DFT results

* Ca,W-codoped polar orthorhombic Hf0.5Zr0.5O2 (Pca2₁) with 3.12% Ca and 3.12% W on the cation sites, σ = 0, single SQS configuration, Hf15Zr15CaWO64: r²SCAN+rVV10 εr^S (static, mean) 23.6, static dielectric tensor component ε11 at fixed strain, with 1 along the long axis a 20.7, εb at fixed strain (static) 25.4, polar-axis (c) static dielectric constant, strain-clamped 24.8
* layered perovskite Sr4Ti3O10 (Ruddlesden-Popper type) with Hf occupying 2 of the Ti sites in every 2 formula units, lowest-energy arrangement found, stress-free, space group P21/c, axes of the ideal Ruddlesden-Popper cell with a ≤ b, single domain at 0 K, clamped strain: LDA (remark: the same calculation in r2SCAN+rVV10 missed its lab check; the Ruddlesden-Popper cell can't hold tilts that may lower it; functionals disagree over twofold along one direction) mean static relative permittivity 108, static dielectric constant along a 150, static dielectric tensor component εbb 150, static permittivity εc 25.7